First-principles data

SnGe2C in P-6m2, #187, neutral Ge-on-Sn antisite (Ge_Sn), 32-atom supercell | DFT-r2SCAN | mean radial shift ⟨Δr⟩ of the defect's first neighbours (negative if inward) -0.118 angstrom | maximum host-atom displacement Δr_max 0.118 angstrom
CaTiF6 in R-3, neutral Ca vacancy, 32-atom cell | DFT-PBEsol | mean radial shift ⟨Δr⟩ of the defect's first neighbours (negative if inward) 0.024 angstrom | maximum host-atom displacement Δr_max 0.030 angstrom
In4Ga3AlAs8 in Pm, #6, neutral In-on-Ga antisite (In_Ga) (site 1 of 3), 32-atom supercell | DFT-r2SCAN | mean radial shift ⟨Δr⟩ of the defect's first neighbours (negative if inward) 0.140 angstrom | maximum host-atom displacement Δr_max 0.156 angstrom
Sn3GeO8 in C222, #21, neutral vacant Sn site (Va_Sn) (site 1 of 2), 36-atom supercell | DFT-r2SCAN | mean radial shift ⟨Δr⟩ of the defect's first neighbours (negative if inward) 0.191 angstrom | maximum host-atom displacement Δr_max 0.550 angstrom
Sc5O2 in P-1, neutral O vacancy, 28-atom cell | DFT-r2SCAN | mean radial shift ⟨Δr⟩ of the defect's first neighbours (negative if inward) 0.079 angstrom | maximum host-atom displacement Δr_max 0.099 angstrom
V6IrAu in Pm-3, neutral Au-on-V antisite, 32-atom cell | DFT-r2SCAN | mean radial shift ⟨Δr⟩ of the defect's first neighbours (negative if inward) 0.036 angstrom | maximum host-atom displacement Δr_max 0.171 angstrom
Ga6P4AsSb in Pm, neutral Sb-on-P antisite (site 1 of 4), 24-atom cell | DFT-r2SCAN | mean radial shift ⟨Δr⟩ of the defect's first neighbours (negative if inward) 0.158 angstrom | maximum host-atom displacement Δr_max 0.175 angstrom
V2WMoS8 in P3m1, #156, neutral vacant S site (Va_S) (site 6 of 8), 36-atom supercell | r2SCAN+D3(BJ) | mean radial shift ⟨Δr⟩ of the defect's first neighbours (negative if inward) -0.036 angstrom | maximum host-atom displacement Δr_max 0.036 angstrom